With hybrid DFT (HSE06), we obtain for magnesium dimolybdate (MgMo2O7) (P21) a calculated band gap of 5.13 eV. With DFT (r2SCAN), we obtain for IKO6Rh (P312) a valence-band effective DOS at 300 K of 1.3e+20 cm^-3, a valence-band separation E_v1 − E_v2 within the VBM spin channel of 0.31 eV and a splitting between the highest spin-up and highest spin-down valence states of 0.22 eV. With hybrid DFT (HSE06), we obtain for ZnAl2O4 spinel (Fd-3m) a calculated min. direct gap of 5.99 eV and a calculated SOC-corrected band gap of 5.99 eV. Calculations on the 237Np Mössbauer spectrum of Na2NpN3 (C2/m) with DFT (r2SCAN) yield a neptunium isomer shift referenced to NpAl2 of -61 mm/s, an e²qQ for Np of 98.29 mm/s, a zz component of the Np electric-field-gradient tensor in its principal axis system of 50.2 ×10²¹ V/m² and a (V_xx − V_yy)/V_zz at the Np site of 0.61.